Crystal, System, Theory, Remark, Absolute IR intensity A per cell (E-field perpendicular to the surface) [km/mol]
low-cristobalite SiO2(101) (NH2 coverage: 4.9 nm⁻²), "band of the rock of CH3 bonded to C (mixed with the rock of CH2 bonded to C and N; the 3rd highest in wavenumber of 3 such; 2 modes per cell) at the reacting site after the step N-H* + Hf(NEtMe)4 → N-Hf(NEtMe)3* + HNEtMe, cell covering 1.6 square nanometres", r2SCAN+rVV10, not checked against measurements; one of several forms of this termination; the product may have lower forms, 5.1